clean TiN(100) vs. amorphous Si3N4 (4.3 NH2/nm², 4.3 NH/nm²), initial uptake of bis(ethylcyclopentadienyl)ruthenium after the inhibitor butanethiol (100 Pa; a full layer wherever it stays), precursor partial pressure 10 Pa
functional: transition-state theory on rev-vdW-DF2//r2SCAN+rVV10 (no better than guessing on published processes)
remark: this method missed its lab check on sticking probabilities; first steps on ideal surfaces, not a film's selectivity; one patch of a glass that a learned potential made; the slab has a lower form; this approach missed its lab check on selectivity; uptake on Si3N4 is rough; uptake on TiN(100) is rough
log₁₀(r(TiN(100))/r(Si3N4)), T = 150 °C: -26.3
log₁₀(r(TiN(100))/r(Si3N4)), T = 250 °C: -21.1
log₁₀(r(TiN(100))/r(Si3N4)), T = 350 °C: -17.7